Computed values

orthorhombic Ca6IrZn [Amm2] | r²SCAN | Ca–Ir nearest-neighbor distance: 2.88 Å | Ca–Zn nearest-neighbor distance: 3.11 Å
tetragonal La2Pd4SnP3 [P-4m2] | r²SCAN | Pd–P nearest-neighbor distance: 2.38 Å | Pd–Sn nearest-neighbor distance: 2.65 Å | La–P nearest-neighbor distance: 3.19 Å
orthorhombic SrNiH4 [Cmcm] | r²SCAN | Ni–H nearest-neighbor distance: 1.59 Å | Sr–H nearest-neighbor distance: 2.41 Å
monoclinic YbP5O14 [C2/c] | r²SCAN | P–O nearest-neighbor distance: 1.46 Å | Yb–O nearest-neighbor distance: 2.24 Å
orthorhombic YSc2Zn [Immm] | r²SCAN | Sc–Zn nearest-neighbor distance: 2.88 Å | Y–Zn nearest-neighbor distance: 3.07 Å
Li3NiCoMnO6 [C2] | r²SCAN+U | Mn–O nearest-neighbor distance: 1.91 Å | Co–O nearest-neighbor distance: 1.93 Å | Li–O nearest-neighbor distance: 2.02 Å | Ni–O nearest-neighbor distance: 2.04 Å
monoclinic LiMg2ScS4 [P2/m] | r²SCAN | Li–S nearest-neighbor distance: 2.56 Å | Sc–S nearest-neighbor distance: 2.56 Å | Mg–S nearest-neighbor distance: 2.58 Å
tetragonal Sr2Zn3In4Sn [P-4m2] | r²SCAN | Zn–In nearest-neighbor distance: 2.63 Å | In–Sn nearest-neighbor distance: 2.89 Å | Sr–Zn nearest-neighbor distance: 3.49 Å
Ba4AuSi22 [Ama2] | r²SCAN | d_NN(Si–Si): 2.32 Å | Au–Si nearest-neighbor distance: 2.45 Å | Ba–Si nearest-neighbor distance: 3.30 Å
rhombohedral Na4Ce3PaSe8 [R-3m] | r²SCAN+rVV10 | Pa–Se nearest-neighbor distance: 2.92 Å | Ce–Se nearest-neighbor distance: 2.98 Å | Na–Se nearest-neighbor distance: 3.02 Å
tetragonal Y2MgPt4Ga3 [P-4m2] | r²SCAN | Pt–Ga nearest-neighbor distance: 2.47 Å | Mg–Pt nearest-neighbor distance: 2.64 Å | Y–Pt nearest-neighbor distance: 3.11 Å
tetragonal Pd5Ag2Sb [I4/mmm] | r²SCAN | d_NN(Pd–Pd): 2.77 Å | Pd–Sb nearest-neighbor distance: 2.77 Å | Pd–Ag nearest-neighbor distance: 2.82 Å
Pd2TiIn [P4/mmm] | r²SCAN | Pd–Ti nearest-neighbor distance: 2.69 Å | Pd–In nearest-neighbor distance: 2.90 Å
orthorhombic Y3Au [Cmcm] | r²SCAN | Y–Au nearest-neighbor distance: 2.97 Å
ZrFeAs [Pnma] | r²SCAN | Fe–As nearest-neighbor distance: 2.49 Å | Zr–As nearest-neighbor distance: 2.73 Å
Rb2K3NaBr6 [C2/m] | r²SCAN+rVV10 | Na–Br nearest-neighbor distance: 3.11 Å | K–Br nearest-neighbor distance: 3.21 Å | Rb–Br nearest-neighbor distance: 3.35 Å